crystal & case & method & remark & result \\
\hline
a free-standing (110) film of 8 cation layers cut from monoclinic (P21/c) ZrO2 & with 1 HF taken up on each face per 39 Å² cell & r²SCAN+rVV10 & not checked against measurements & mean bond length of F bound to 1 cation (at the surface) 1.94 Å; mean Bader charge of F bound to 1 cation (at the surface) -0.73 e; mean bond length of O bound to 3 cations (at the surface) 2.10 Å; mean Bader charge of O bound to 3 cations (at the surface) -1.30 e; mean bond length of OH bound to 2 cations (at the surface) 2.17 Å; mean Bader charge of OH bound to 2 cations (at the surface) -0.69 e \\
m-HfO$_{2}$ ($\bar{1}$01) slab in vacuum (P21/c, 8 cation layers) & 35 Å² surface cell, 1 × (one O swapped for 2 F) on each of the top and bottom faces & r²SCAN+rVV10 & not checked against measurements & mean bond length of F bound to 1 cation (at the surface) 1.89 Å; mean Bader charge of F bound to 1 cation (at the surface) -0.68 e; mean bond length of F bound to 2 cations (at the surface) 2.17 Å; mean Bader charge of F bound to 2 cations (at the surface) -0.75 e; mean bond length of O bound to 3 cations (at the surface) 2.09 Å; mean Bader charge of O bound to 3 cations (at the surface) -1.30 e \\
T-phase (P42/nmc) Hf$_{0.5}$Zr$_{0.5}$O$_{2}$ (101) film with 5 layers of metal ions and vacuum on both sides & orientation given in the axes of a 3.6 × 3.6 × 5.2 Å cell, Hf planes alternating with Zr planes, 4 HF per surface, in-plane cell area 45 Å² & r²SCAN+rVV10 & not checked against measurements; it may have no barrier to the lower form; sensitive to the arrangement of H; only metastable & mean bond length of F bound to 1 cation (at the face with the higher vacuum level) 2.00 Å; mean Bader charge of F bound to 1 cation (at the face with the higher vacuum level) -0.74 e; mean bond length of F bound to 2 cations (at the face with the higher vacuum level) 2.20 Å; mean Bader charge of F bound to 2 cations (at the face with the higher vacuum level) -0.78 e; mean bond length of O bound to 3 cations (at the face with the higher vacuum level) 2.11 Å; mean Bader charge of O bound to 3 cations (at the face with the higher vacuum level) -1.31 e \\